## PbCl2-type thorium disulfide (space group Pnma), Sb substitutional on S (Sb(S)) (12-fold site), 1 in 16
r2SCAN+D3(BJ) results
computed largest gap near EF: 0.586 eV
computed E_LUMO − E_HOMO: 0.000 eV

## trigonal TiSiC2 (space group P3m1)
PBE0 results
computed largest gap near EF: 2.194 eV
computed E_LUMO − E_HOMO: 2.194 eV

## GaSc2Al3N6 (space group Amm2), C substituting for N (site 3 of 6), 4.17% C
GGA-PBEsol results
remark: doubtful: the moment doesn't fit the electron count, so bands are partly filled on this k-mesh
computed largest gap near EF: 1.467 eV
computed E_LUMO − E_HOMO: 0.000 eV

## tetragonal ordered Sn0.5Ge0.5O (space group P4/nmm), under -0.75% of biaxial strain in the (001) plane
HSE03 results
computed largest gap near EF: 1.251 eV
computed E_LUMO − E_HOMO: 1.251 eV

## Li5NCl2 (space group R-3m)
r²SCAN results
computed largest gap near EF: 2.553 eV
computed E_LUMO − E_HOMO: 2.553 eV

## rhombohedral Na4HgP2 (space group R-3m), neutral native P interstitial (P(i)), 28-atom cell
r²SCAN results
computed largest gap near EF: 0.610 eV
computed E_LUMO − E_HOMO: 0.610 eV

## rhombohedral GaScAl2O6 (space group R3)
GLLB-SC results
computed largest gap near EF: 7.322 eV
computed E_LUMO − E_HOMO: 7.322 eV

## InAl5N6 (space group Cm), C substituting for N (site 1 of 6), 1 in 18
HSE06@PBE results
computed largest gap near EF: 2.277 eV
computed E_LUMO − E_HOMO: 1.119 eV
total spin moment per cell: 1 μB
max. atomic spin moment ms: 0.182 μB

## Al2PAs (space group Pmn21), neutral As-on-P antisite, 32-atom cell
r²SCAN results
computed largest gap near EF: 1.678 eV
computed E_LUMO − E_HOMO: 1.678 eV

## Si2N2O (space group Cmc21), neutral Si vacancy, 30-atom cell
B3LYP results
computed largest gap near EF: 4.003 eV
computed E_LUMO − E_HOMO: 1.838 eV
total spin moment per cell: 4 μB
max. atomic spin moment ms: 0.602 μB

## rhombohedral Sc2In2AlN5 (space group R3m), neutral missing In atom (v(In)) (site 2 of 2), 40-atom cell
r²SCAN results
remark: doubtful: the moment doesn't fit the electron count, so bands are partly filled on this k-mesh
computed largest gap near EF: 2.130 eV
computed E_LUMO − E_HOMO: 0.000 eV

## monoclinic ordered Mg0.5Zn0.5O (space group C2/m), neutral missing O atom (v(O)) (next to 3 Mg and 3 Zn), 32-atom cell
GGA-PBE results
computed largest gap near EF: 2.069 eV
computed E_LUMO − E_HOMO: 2.069 eV
observed: Mg0.5Zn0.5O (alloy): band gap 4.5 eV (film, metastable solid solution)